Computed values

## CoSi₂ [Fm-3m, no. 225], Pdᵢ
r²SCAN + defect scattering theory results
remark: not checked against measurements
residual resistivity in the dilute limit: 6.93 μΩ cm per at.%

## TiSi2 [Fddd], Ga on Si's site, with a the shortest axis and c the longest
r²SCAN + defect scattering theory results
remark: not checked against measurements
residual resistivity in the dilute limit (averaged over directions): 2.39 μΩ cm per at.%
residual resistivity in the dilute limit (along a): 2.25 μΩ cm per at.%
residual resistivity in the dilute limit (along b): 2.35 μΩ cm per at.%
residual resistivity in the dilute limit (along c): 2.56 μΩ cm per at.%

## CoSi [P213], interstitial S
LAK + defect scattering theory results
remark: not checked against measurements; only the initial slope, as a whole at.% may add far less; may not be converged with the cell's size; a host atom left its site as it relaxed
residual resistivity in the dilute limit: 2690 μΩ cm per at.%